Crystal & System & Functional & Lattice component of thermal conductivity (κ$_{l}$) [W m-1 K-1] & κ$_{lat}$ without phonon-isotope scattering [W m-1 K-1] & Polycrystalline lattice thermal conductivity (100 nm grain size) [W m-1 K-1] & Phonon thermal diffusivity [mm²/s] & Constant-volume heat capacity [MJ/(m³ K)] & Heat-capacity-weighted mean anharmonic linewidth relative to frequency (%) \\
\hline
pyrochlore Ca$_{2}$Sb$_{2}$O$_{7}$ & 600 K & DFT-r2SCAN & 5.4 & 5.5 & 4.0 & 1.8 & 3.04 & 2.7 \\